{"compound": "InGaZnO4 with an amorphous structure", "system": "In atom (with a share of the trapped electrons; neighbours O at 2.09, 2.18, 2.28 and 2.44 Å; nearest metal Zn at 2.54 Å; 4.86 Å from the defect) at an O vacancy holding one H (charge -1; as H on metal; the missing O was bonded to 1 Ga and 3 Zn; nearest metals Zn at 1.8 Å, Zn at 1.9 Å, Zn at 2.0 Å, Ga at 3.0 Å and In at 3.3 Å)", "method": "HSE06 ΔSCF on r²SCAN geometries", "remark": "not checked against measurements; a learned potential made the glass; it may ionize in a larger cell; metals trap two of the electrons, and in HSE06 such forms are almost never as stable as charge +1; without the cell's charged background, about 0.2 eV higher per unit of positive charge", "core-level In 3d binding-energy shift (relative to its element's mean in the defect-free film) [eV]": -0.90}